crystal; symmetry; system; theory; remark; result
triclinic NaW3S7; P1, No. 1; -; HSE06; -; "calculated least direct gap 2.34 eV; calculated band gap with spin-orbit coupling 2.05 eV"
Na3SrBi4OSe7; P1; -; r2SCAN+rVV10; -; net magnetic moment 0.00 μB per atom
orthorhombic Sr2BiGaS5; Pnma, No. 62; -; r2SCAN+rVV10; -; volume 24.7 Å³ per atom
tetragonal Zn16PbSn7Si8P32; I-4, No. 82; -; r2SCANh; -; net magnetic moment 0.00 μB per atom
tetragonal AcRu2Ge2; P4/nmm, No. 129; -; r2SCAN; -; volume 19.5 Å³ per atom
Ba4Eu4Zn3PtO15; P63mc; (20-21) surface; r2SCAN; may be polar; surface energy 1.12 J/m²
monoclinic Ni9OsPt2; C2/m, No. 12; -; r2SCAN; -; calculated band gap 0.00 eV
orthorhombic Y6Mg5Si4; Immm, No. 71; -; r2SCAN; -; "density 3.48 g/cm³; energy above competing phases 161 meV/atom; cohesive energy 3.87 eV/atom; states at Fermi level 0.59 per eV per atom"
monoclinic NiRu3Sb8; P2/m, No. 10; -; r2SCAN; -; "density 8.62 g/cm³; energy above competing phases 25 meV/atom; cohesive energy 3.90 eV/atom; states at Fermi level 0.27 per eV per atom"
Fe4BAs2; I4/mcm; compare: mixture; LDA; -; "volume in LDA 10.68 Å³ per atom; formation energy in LDA -0.213 eV per atom; largest moment on an atom in LDA 0.64 μB"
hexagonal Cs3Pd3In5; P-6m2, No. 187; -; r2SCAN+rVV10; -; net magnetic moment 0.00 μB per atom
trigonal Pt8Ag14F (0001) surface; P3m1, No. 156; -; RPBE; -; adsorption energy of OOH by RPBE 4.47 eV
hexagonal Tl2SrO2; P6_3mc, No. 186; -; rev-vdW-DF2; -; volume 21.1 Å³ per atom
hexagonal Tc2MnPd3; P-62m, No. 189; V_Mn⁰; r2SCAN; -; change of the net moment by a vacancy 4.19 μB
Sc9Co4Ga2Ge; P4/mmm; -; r2SCAN; -; "density 4.94 g/cm³; energy above competing phases 67 meV/atom; cohesive energy 4.49 eV/atom; states at Fermi level 0.43 per eV per atom"
Mg2InAl3Te4Se4; P2; -; the study of doping limits (r2SCAN+rVV10, against HSE06's band edges); -; "p-type doping limit above the valence-band top 0.69 eV; n-type doping limit below the conduction-band bottom 0.90 eV; lower doping limit 0.69 eV"
orthorhombic YAl15N16; Pmm2, No. 25; Be_Al; derived from HSE06, and from the study of a defect (r2SCAN, against HSE06's band edges); -; distance of the dopant's acceptor level from the nearer band edge 1.58 eV
rhombohedral NaTaN2; R-3m, No. 166; -; r2SCAN+rVV10; -; "shear modulus 111 GPa; Young's modulus 267 GPa"
orthorhombic CuBeAlSiPN5; C222_1, No. 20; -; r2SCAN; -; formation energy -0.97 eV per atom
Zn2As2O7; C2/c; -; HSE06; -; calculated band gap 4.20 eV
LaNi; Cmcm; -; r2SCAN; -; "shear modulus 13 GPa; Young's modulus 37 GPa"
tetragonal NbBr2; I4/m, No. 87; -; optB86b-vdW; the magnetic order is undecided; "largest atomic moment 0.25 μB; magnetisation 0.04 T; size of the spin polarisation at Fermi level 2 %; lead of parallel spins over the best other order 0.0 meV per magnetic atom"
Ba2SF2; P-3m1; -; r2SCAN+rVV10; -; volume 24.6 Å³ per atom
monoclinic Co2Pt; C2/m, No. 12; -; r2SCAN; -; calculated band gap 0.00 eV